DFT results

trigonal ZrMoSi2C4 in P3m1, P3m1 atomic arrangement with 20% mixed pairs by PET-MAD-S 1.6 (machine-learned potential) => average volume per atom 12.3 Å³ per atom
trigonal HfSn2SSe5 in P3m1 by r2SCAN+D3(BJ) => average volume per atom 25.4 Å³ per atom